Task: estimate the r²SCAN+rVV10 result for the polar Pca2₁ phase of ZrO₂ with 6.25 cat.% Si (clamped to the polar phase's (111) plane at +1% biaxial strain, in its own lowest orientation, one quasi-random Zr30Si2O64 cell) (remark: the best-oriented polar phase is strongly distorted).
Answer: effective CN of Si 4.5, mean bond length around Si 1.718 Å, effective CN of Zr 6.4, mean bond length around Zr 2.134 Å, effective CN of O 3.0 and mean bond length around O 2.083 Å

Q: What does r²SCAN give for Y3AlC3 in Pmma (r2SCAN structure, axes b < a < c) (remark: without dispersion, so weakly bound layers or chains may lie too far apart)?
A: The G/A (ballistic) across (001) is 0.193 ×10¹⁵ S/m², the G/A (ballistic) across (100) is 0.313 ×10¹⁵ S/m², the G/A (ballistic) across (010) is 0.325 ×10¹⁵ S/m², the G/A (ballistic) across (110) is 0.361 ×10¹⁵ S/m², the G/A (ballistic) across (101) is 0.295 ×10¹⁵ S/m² and the G/A (ballistic) across (011) is 0.315 ×10¹⁵ S/m².

Task: estimate the r²SCAN on r²SCAN+rVV10 geometries result for a surface O atom (bonded to 3 Hf, and to Si of the adsorbate; 1.3 Å below the adsorbate-free surface's top heavy atom) beside reacted SiCl2 (split into ClSi (on Hf and O) and Cl (on Hf)) on HfO₂(-111) (monoclinic, hydroxylated, 2.3 terminal OH nm⁻² + 2.3 bridging OH nm⁻²) (coverage 0.76 per nm²) (remark: other products may be lower).
Answer: Q_Bader of O (ground state) -1.52 e and q_Bader(O) with the core hole (hole charge included) -0.92 e

Q: What does PBE0-D3(BJ)//ωB97X-D3(BJ) give for the gas-phase dissociative electron attachment e⁻ + Hf(OMe)4(NHMe2) → Hf(OMe)3(NHMe2)⁻ + OCH3 (remark: not checked against measurements)?
A: The E_th (thermochemical, 0 K) is 5.00 eV.

Task: estimate the RPBE//r²SCAN+rVV10 result for the etch step (*O)2Si(OH)2 + HF(g) + H2O(g) → (*O)2SiF(OH) + H2O(g) + H2O(g) (HF replacing OH, with H2O as the proton's relay) on hydroxylated α-quartz SiO₂(0001) with 9.7 geminal silanols per nm² (1.44 nm² cell) (remark: not checked against measurements).
Answer: coadsorption energy of the two molecules before reaction (negative = bound) -0.57 eV, ΔE_rxn (separated reactants → separated products) -0.20 eV, ΔE_rxn (separated reactants → adsorbed products, before desorption) -0.60 eV and total desorption energy of both gaseous products 0.40 eV

Q: What does rev-vdW-DF2//r²SCAN+rVV10 give for the removal of one surface atom as Cu(g) on Cu(110) + 22.3 F/nm² (adsorbed on the bare surface) (0.72 nm² cell) (remark: not checked against measurements; a rebuilt layer, which a real surface needn't reach; an upper bound)?
A: The ΔE_removal at the most favorable site found, with any ligands drawn from the surface is 3.64 eV.

Task: estimate the HSE result for an interstitial O atom (Oᵢ) in diamond cubic Si.
Answer: minimum O–Si interatomic distance in charge state 0 1.63 Å

Task: estimate the transition-state theory on rev-vdW-DF2//r²SCAN+rVV10 result for the reaction SiH3* → SiH2* + H* (decomposition of an adsorbed fragment; the group's H moves to a surface Ge atom that is three or more bonds from its site, and its Si atom bonds to a surface Ge atom that is two bonds from its site) at the two atoms of one dimer (Ge-SiH3 and Ge-H) on otherwise clean Si(001)-2×1, with its top layer of Ge (2.36 nm² cell) (remark: r2SCAN+rVV10 missed its lab check on barriers; a state with two lone dangling bonds may have a lower, spin-polarized form).
Answer: log10 k (k in s⁻¹) at 400 °C 2.0, log10 k (k in s⁻¹) at 600 °C 4.2, log10 k (k in s⁻¹) at 800 °C 5.7 and log10 k (k in s⁻¹) at 1000 °C 6.6